Relaxed structures from a DFT study of B on C's site at the C core of the 90° Shockley partial in SiC (F-43m)

They can include metastable forms and reference structures, such as a clean host or a free molecule. Learned potentials proposed many of the starting structures, and made any amorphous part.

The defect in the dipole's cell (BC287Si288, charge +1), relaxed in r2SCAN:
576
Lattice="15.0888 -15.1411 0.0158 16.9147 15.1411 -0.0209 0 0 12.3218" pbc="T T T"
Si 17.461 -12.283 0.012
C 12.053 -10.42 0.011
Si 13.838 -9.779 0.01
C 8.441 -7.892 0.016
C 13.823 -7.885 0.006
Si 15.608 -7.254 0.006
C 15.645 -5.363 0.005
C 20.933 -5.368 0.004
Si 22.703 -4.772 0.022
Si 6.602 -4.698 0.011
Si 17.43 -4.732 0.004
C 22.766 -2.875 0.023
C 27.858 -2.92 0.009
C 6.527 -2.806 0.006
C 17.534 -2.843 0.001
Si 2.881 -2.196 0.011
Si 14.027 -2.198 0.002
Si 19.324 -2.213 -0.001
C 2.621 -0.308 0.033
C 14.284 -0.315 0.003
Si 0.819 0.322 0.006
Si 6.052 0.362 0.016
C 27.265 2.146 0.009
C 16.27 2.211 -0.002
Si 18.068 2.845 -0.003
Si 29.048 2.828 -0.004
Si 12.82 2.899 -0.002
C 18.149 4.734 0
C 23.544 4.664 0.024
C 12.865 4.766 0.002
Si 25.347 5.32 0.006
Si 14.628 5.377 0
Si 19.944 5.357 0.005
C 9.34 7.251 -0.008
C 14.638 7.255 0.002
C 19.966 7.252 0.001
Si 11.104 7.856 0.01
Si 16.403 7.887 -0.002
Si 21.756 7.884 0.005
C 11.084 9.732 0.035
C 16.368 9.774 -0.006
C 21.733 9.786 -0.005
Si 12.84 10.354 0.002
Si 18.133 10.409 -0.008
C 18.037 12.298 -0.015
Si 14.489 12.904 -0.014
Si 10.909 0.502 0.137
Si 23.511 2.737 0.072
Si 24.536 -2.293 0.18
C 25.145 -0.487 0.724
Si 8.81 0.507 1.166
C 9.409 -2.734 1.448
C 26.648 -0.5 1.368
C 13.056 -12.938 1.549
C 14.74 -10.406 1.549
C 20.032 -10.363 1.529
Si 16.508 -9.77 1.547
C 11.13 -7.89 1.547
C 16.492 -7.883 1.545
C 21.777 -7.876 1.535
Si 12.93 -7.255 1.548
Si 23.546 -7.289 1.547
Si 18.262 -7.248 1.543
C 12.965 -5.354 1.547
C 18.293 -5.365 1.543
C 7.551 -5.302 1.547
Si 9.367 -4.664 1.508
Si 14.77 -4.73 1.546
Si 20.066 -4.749 1.545
C 20.149 -2.864 1.54
C 14.874 -2.837 1.548
Si 11.334 -2.153 1.526
Si 16.687 -2.203 1.542
C 22.169 -0.377 1.498
C 16.913 -0.316 1.535
Si 18.724 0.317 1.515
Si 30.195 0.311 1.521
C 3.262 2.23 1.534
C 13.642 2.22 1.54
C 18.944 2.204 1.535
C 8.446 2.322 1.465
Si 20.775 2.813 1.543
Si 4.983 2.906 1.516
Si 10.197 2.948 1.523
Si 15.418 2.85 1.541
C 15.492 4.737 1.54
C 20.839 4.712 1.545
C 26.243 4.661 1.541
C 10.218 4.8 1.535
Si 6.697 5.405 1.506
Si 11.987 5.382 1.539
Si 17.271 5.369 1.54
C 11.989 7.249 1.548
C 22.667 7.246 1.547
C 17.291 7.259 1.539
Si 13.751 7.871 1.543
Si 19.071 7.892 1.539
C 13.72 9.747 1.544
C 19.044 9.787 1.535
Si 15.471 10.393 1.535
Si 20.824 10.429 1.534
C 15.382 12.278 1.525
Si 17.121 12.929 1.525
C 16.901 14.82 1.522
Si 14.819 -12.295 1.552
Si 11.132 -9.805 1.554
Si 7.545 -7.235 1.558
C 23.546 -5.437 1.553
Si 25.297 -4.836 1.62
C 3.829 -2.814 1.555
Si 21.921 -2.265 1.558
Si 26.991 -2.34 1.568
Si 5.614 -2.145 1.568
C 5.34 -0.257 1.613
C 11.75 -0.3 1.589
Si 3.485 0.344 1.564
Si 13.492 0.328 1.559
Si 26.27 2.727 1.558
Si 22.649 5.324 1.567
C 25.278 -2.994 1.708
C 24.372 2.108 1.658
Si 23.915 0.24 1.902
C 9.088 -0.277 2.892
Si 8.6 -2.105 3.021
C 29.301 -0.339 3.021
Si 21.33 0.273 3.028
Si 27.438 0.263 2.98
Si 7.576 2.949 3.014
C 7.579 4.805 3.041
C 15.718 -12.927 3.09
Si 17.467 -12.285 3.093
C 12.052 -10.423 3.09
C 17.396 -10.401 3.087
Si 13.837 -9.781 3.088
Si 19.15 -9.759 3.08
C 8.442 -7.887 3.096
C 13.824 -7.887 3.086
C 19.133 -7.885 3.082
Si 15.608 -7.255 3.085
Si 20.895 -7.272 3.078
Si 10.237 -7.232 3.084
C 15.646 -5.365 3.084
C 20.905 -5.413 3.083
C 10.257 -5.305 3.071
Si 22.669 -4.844 3.088
Si 12.08 -4.705 3.087
Si 17.43 -4.734 3.083
Si 6.654 -4.64 3.093
C 22.679 -3.017 3.086
C 27.867 -2.915 3.105
C 12.161 -2.806 3.096
C 17.532 -2.846 3.08
C 6.648 -2.671 3.092
Si 2.874 -2.199 3.089
Si 14.018 -2.191 3.091
Si 19.319 -2.22 3.078
C 2.63 -0.307 3.089
C 14.284 -0.307 3.114
C 19.537 -0.332 3.06
Si 0.833 0.323 3.074
Si 10.858 0.347 3.09
Si 16.086 0.325 3.091
C 11.01 2.239 3.058
C 16.275 2.213 3.08
C 21.649 2.159 3.099
C 27.249 2.16 3.068
C 5.822 2.354 3.068
Si 18.073 2.846 3.077
Si 29.039 2.821 3.063
Si 12.784 2.855 3.074
C 12.844 4.736 3.079
C 18.154 4.738 3.079
C 23.543 4.681 3.129
Si 25.351 5.327 3.088
Si 9.341 5.401 3.071
Si 14.616 5.362 3.079
Si 19.95 5.362 3.084
C 14.63 7.243 3.081
C 9.339 7.256 3.078
C 19.976 7.265 3.08
Si 11.11 7.844 3.095
Si 16.398 7.882 3.079
Si 21.771 7.903 3.084
C 11.098 9.697 3.119
C 16.365 9.769 3.075
C 21.764 9.826 3.075
Si 12.838 10.35 3.092
Si 18.13 10.406 3.073
C 18.033 12.295 3.065
Si 14.482 12.913 3.059
Si 6.014 0.502 3.216
Si 23.524 2.763 3.186
Si 24.36 -2.349 3.258
C 23.838 -0.515 3.74
Si 8.105 0.511 4.251
C 22.3 -0.5 4.413
C 26.748 -0.385 4.549
C 8.436 2.323 4.549
C 13.043 -12.94 4.625
Si 14.813 -12.3 4.629
C 14.736 -10.41 4.629
C 20.03 -10.361 4.63
Si 11.151 -9.781 4.63
Si 16.505 -9.773 4.627
C 11.141 -7.875 4.623
C 16.489 -7.886 4.626
C 21.778 -7.877 4.619
Si 18.258 -7.253 4.622
Si 23.547 -7.284 4.633
Si 7.544 -7.234 4.637
Si 12.936 -7.249 4.625
C 12.972 -5.353 4.622
C 18.288 -5.373 4.623
C 23.548 -5.427 4.639
C 7.55 -5.304 4.633
Si 20.059 -4.765 4.62
Si 9.364 -4.665 4.623
Si 14.774 -4.729 4.624
C 20.135 -2.89 4.62
C 3.812 -2.833 4.624
C 14.883 -2.841 4.624
C 9.401 -2.736 4.619
Si 21.903 -2.327 4.606
Si 26.975 -2.277 4.625
Si 16.692 -2.203 4.621
Si 5.579 -2.146 4.629
C 16.93 -0.317 4.622
Si 3.423 0.335 4.648
Si 13.425 0.34 4.648
Si 18.729 0.319 4.604
Si 30.169 0.309 4.577
C 3.255 2.229 4.623
C 13.629 2.223 4.62
C 18.939 2.208 4.618
Si 15.413 2.848 4.617
Si 20.763 2.824 4.621
Si 26.344 2.808 4.637
Si 4.979 2.911 4.62
Si 10.191 2.902 4.597
C 15.489 4.736 4.62
C 20.835 4.722 4.627
C 26.28 4.709 4.622
C 10.214 4.77 4.606
Si 22.642 5.341 4.648
Si 6.698 5.402 4.592
Si 11.983 5.367 4.622
Si 17.269 5.367 4.619
C 11.99 7.232 4.63
C 17.289 7.256 4.619
C 22.664 7.256 4.63
Si 13.752 7.862 4.623
Si 19.069 7.888 4.619
C 13.725 9.735 4.623
C 19.039 9.78 4.613
Si 15.472 10.393 4.614
Si 20.818 10.42 4.614
C 15.382 12.283 4.602
Si 17.122 12.931 4.603
C 16.9 14.823 4.588
Si 25.307 -4.834 4.669
C 25.291 -2.982 4.719
Si 11.291 -2.155 4.651
C 5.166 -0.283 4.683
C 11.567 -0.269 4.695
C 24.559 2.138 4.736
Si 25.003 0.258 4.936
C 7.826 -0.284 5.96
Si 21.495 0.267 6.046
Si 8.32 -2.139 6.093
C 19.623 -0.334 6.104
C 29.369 -0.343 6.129
Si 27.578 0.26 6.083
C 21.681 2.159 6.136
C 5.873 2.258 6.145
Si 7.586 2.936 6.102
C 7.578 4.794 6.127
Si 9.343 5.387 6.146
C 18.037 12.297 6.147
Si 14.487 12.905 6.14
C 15.711 -12.927 6.172
Si 17.461 -12.284 6.173
C 12.055 -10.417 6.172
C 17.396 -10.396 6.168
Si 13.839 -9.778 6.171
Si 19.148 -9.741 6.162
C 8.442 -7.887 6.178
C 13.824 -7.884 6.168
C 19.138 -7.866 6.163
Si 15.609 -7.254 6.167
Si 20.906 -7.252 6.159
Si 10.241 -7.243 6.164
C 15.645 -5.363 6.166
C 20.929 -5.376 6.164
C 10.271 -5.331 6.151
Si 22.7 -4.786 6.174
Si 6.602 -4.697 6.172
Si 12.089 -4.716 6.162
Si 17.431 -4.732 6.163
C 22.758 -2.898 6.178
C 27.862 -2.923 6.158
C 6.527 -2.805 6.167
C 12.192 -2.825 6.161
C 17.536 -2.842 6.162
Si 2.881 -2.196 6.173
Si 14.028 -2.197 6.163
Si 19.33 -2.217 6.15
C 2.621 -0.308 6.196
C 14.284 -0.313 6.163
Si 0.818 0.322 6.168
Si 16.079 0.325 6.151
Si 6.052 0.362 6.178
C 16.269 2.213 6.158
C 27.271 2.152 6.166
C 11.067 2.348 6.153
Si 18.068 2.847 6.154
Si 23.536 2.751 6.212
Si 29.049 2.829 6.155
Si 12.819 2.899 6.16
C 18.148 4.736 6.16
C 23.547 4.675 6.189
C 12.865 4.765 6.164
Si 25.351 5.328 6.164
Si 14.627 5.377 6.162
Si 19.944 5.358 6.164
C 9.341 7.246 6.155
C 14.637 7.254 6.164
C 19.965 7.254 6.162
Si 11.109 7.841 6.171
Si 16.402 7.887 6.159
Si 21.755 7.887 6.167
C 11.094 9.704 6.189
C 16.368 9.773 6.156
C 21.733 9.787 6.157
Si 12.841 10.348 6.158
Si 18.133 10.409 6.154
Si 24.531 -2.336 6.291
Si 10.908 0.502 6.299
C 25.072 -0.524 6.73
Si 8.81 0.506 7.328
C 26.597 -0.505 7.476
C 9.409 -2.735 7.61
C 8.446 2.322 7.627
C 13.055 -12.938 7.709
Si 14.819 -12.295 7.712
C 14.739 -10.406 7.71
C 20.032 -10.362 7.691
Si 11.132 -9.808 7.713
Si 16.508 -9.769 7.708
C 11.129 -7.892 7.708
C 16.493 -7.882 7.706
C 21.777 -7.874 7.697
Si 12.93 -7.255 7.709
Si 23.546 -7.292 7.708
Si 7.544 -7.236 7.72
Si 18.263 -7.247 7.703
C 12.966 -5.354 7.708
C 18.295 -5.364 7.704
C 23.547 -5.434 7.716
C 7.55 -5.302 7.709
Si 9.367 -4.664 7.669
Si 14.77 -4.73 7.707
Si 20.066 -4.746 7.7
C 20.151 -2.862 7.7
C 3.829 -2.814 7.717
C 14.875 -2.837 7.708
Si 21.916 -2.257 7.693
Si 26.999 -2.333 7.698
Si 11.335 -2.153 7.687
Si 16.689 -2.203 7.699
Si 5.614 -2.145 7.73
C 22.156 -0.377 7.654
C 11.751 -0.3 7.75
C 16.921 -0.316 7.685
Si 3.486 0.344 7.726
Si 13.492 0.328 7.719
Si 18.737 0.317 7.655
Si 30.18 0.31 7.675
C 3.262 2.231 7.695
C 13.642 2.22 7.701
C 18.948 2.202 7.686
Si 26.275 2.72 7.708
Si 20.778 2.811 7.69
Si 4.983 2.907 7.677
Si 10.197 2.948 7.685
Si 15.418 2.85 7.701
C 15.492 4.737 7.702
C 20.84 4.711 7.701
C 26.241 4.656 7.7
C 10.218 4.799 7.698
Si 22.649 5.324 7.726
Si 6.697 5.405 7.668
Si 11.988 5.379 7.704
Si 17.271 5.369 7.701
C 11.99 7.245 7.714
C 22.667 7.246 7.71
C 17.29 7.259 7.701
Si 13.752 7.87 7.705
Si 19.071 7.891 7.701
C 13.719 9.748 7.705
C 19.044 9.786 7.696
Si 15.471 10.393 7.696
Si 20.824 10.43 7.696
C 15.379 12.279 7.684
Si 17.118 12.93 7.685
C 16.892 14.821 7.682
Si 25.309 -4.873 7.758
C 25.299 -3.025 7.818
C 5.34 -0.257 7.775
C 24.379 2.089 7.809
Si 23.919 0.197 7.958
C 9.088 -0.277 9.054
Si 27.405 0.257 9.136
C 17.398 -10.397 9.248
Si 13.836 -9.784 9.249
Si 19.153 -9.754 9.241
C 13.823 -7.889 9.247
C 19.138 -7.876 9.243
Si 15.608 -7.255 9.246
Si 20.902 -7.262 9.239
Si 10.235 -7.237 9.245
C 15.646 -5.365 9.245
C 20.915 -5.389 9.244
C 10.256 -5.308 9.232
Si 22.682 -4.827 9.248
Si 12.079 -4.707 9.248
Si 17.431 -4.732 9.243
C 22.702 -2.953 9.245
C 17.533 -2.845 9.241
Si 2.873 -2.198 9.25
Si 19.317 -2.215 9.236
Si 8.6 -2.106 9.182
C 2.628 -0.307 9.249
C 19.516 -0.328 9.212
C 29.281 -0.34 9.176
Si 0.83 0.324 9.232
Si 16.091 0.324 9.246
Si 21.294 0.283 9.176
C 11.011 2.239 9.22
C 16.277 2.211 9.238
C 27.244 2.15 9.224
C 5.822 2.355 9.229
Si 18.075 2.843 9.233
Si 29.039 2.815 9.222
Si 12.785 2.854 9.236
Si 7.577 2.95 9.175
C 12.844 4.736 9.243
C 18.155 4.735 9.238
C 7.579 4.808 9.202
Si 25.346 5.316 9.246
Si 9.342 5.402 9.233
Si 14.617 5.362 9.241
Si 19.951 5.359 9.242
C 14.63 7.244 9.243
C 9.339 7.261 9.24
C 19.976 7.263 9.24
Si 16.398 7.882 9.24
Si 21.771 7.902 9.245
C 16.364 9.769 9.236
C 21.764 9.825 9.236
Si 18.129 10.406 9.234
C 18.031 12.295 9.225
Si 14.48 12.915 9.216
C 15.718 -12.925 9.251
Si 17.468 -12.283 9.254
C 12.049 -10.428 9.25
C 8.441 -7.896 9.257
Si 6.654 -4.641 9.254
C 27.859 -2.904 9.258
C 12.161 -2.808 9.257
C 6.648 -2.672 9.253
Si 24.435 -2.454 9.326
Si 14.018 -2.192 9.251
C 14.287 -0.308 9.272
Si 10.859 0.346 9.252
C 21.635 2.16 9.253
Si 23.509 2.74 9.329
C 23.541 4.663 9.286
Si 11.111 7.845 9.259
C 11.096 9.707 9.282
Si 12.839 10.356 9.25
Si 6.015 0.504 9.377
B 23.64 -0.348 10.189
Si 8.106 0.512 10.412
C 22.163 -0.434 10.653
C 26.77 -0.389 10.744
Si 30.166 0.308 10.734
C 8.437 2.324 10.71
C 16.897 14.824 10.745
C 13.04 -12.941 10.786
Si 14.813 -12.3 10.79
C 14.736 -10.41 10.79
C 20.031 -10.357 10.791
Si 11.147 -9.792 10.791
Si 16.506 -9.772 10.788
C 11.136 -7.883 10.784
C 16.491 -7.884 10.787
C 21.781 -7.868 10.78
Si 12.934 -7.253 10.786
Si 23.548 -7.276 10.794
Si 7.543 -7.239 10.797
Si 18.261 -7.248 10.784
C 12.97 -5.356 10.783
C 18.293 -5.366 10.784
C 23.548 -5.408 10.799
C 7.55 -5.308 10.793
Si 20.064 -4.752 10.786
Si 25.303 -4.823 10.831
Si 9.364 -4.667 10.784
Si 14.773 -4.731 10.785
C 20.144 -2.872 10.782
C 3.811 -2.833 10.784
C 14.881 -2.842 10.785
C 9.401 -2.738 10.78
Si 21.907 -2.293 10.789
Si 26.997 -2.269 10.796
Si 11.292 -2.156 10.812
Si 16.69 -2.204 10.782
Si 5.579 -2.146 10.789
C 5.166 -0.283 10.843
C 16.923 -0.319 10.783
Si 3.423 0.336 10.808
Si 13.427 0.339 10.808
Si 18.717 0.319 10.769
C 3.256 2.231 10.783
C 13.631 2.221 10.781
C 18.935 2.206 10.779
Si 15.416 2.846 10.778
Si 20.755 2.823 10.783
Si 26.344 2.779 10.788
Si 4.98 2.913 10.781
Si 10.192 2.903 10.758
C 15.49 4.734 10.781
C 20.833 4.719 10.788
C 26.268 4.687 10.784
C 10.214 4.772 10.768
Si 22.642 5.332 10.807
Si 6.699 5.406 10.753
Si 11.983 5.37 10.784
Si 17.271 5.365 10.779
C 11.988 7.24 10.795
C 17.289 7.255 10.779
C 22.664 7.25 10.79
Si 13.752 7.866 10.785
Si 19.07 7.886 10.78
C 13.722 9.741 10.785
C 19.039 9.779 10.774
Si 15.471 10.394 10.775
Si 20.818 10.42 10.774
C 15.378 12.284 10.762
Si 17.12 12.931 10.763
C 25.284 -2.92 10.877
C 11.569 -0.27 10.855
C 24.529 2.097 10.885
Si 25.083 0.217 11.297
C 7.826 -0.284 12.121
C 15.711 -12.927 12.333
C 17.397 -10.395 12.329
Si 19.149 -9.739 12.323
C 19.14 -7.863 12.324
Si 10.239 -7.246 12.326
Si 20.908 -7.247 12.322
C 10.27 -5.333 12.312
Si 12.088 -4.718 12.323
C 12.191 -2.826 12.322
Si 8.32 -2.139 12.254
C 19.582 -0.329 12.291
C 29.39 -0.344 12.296
Si 16.078 0.323 12.316
Si 21.419 0.271 12.263
Si 27.613 0.255 12.276
C 21.657 2.158 12.309
C 5.874 2.259 12.305
C 11.068 2.348 12.313
Si 7.587 2.937 12.262
C 7.579 4.796 12.287
Si 9.343 5.391 12.306
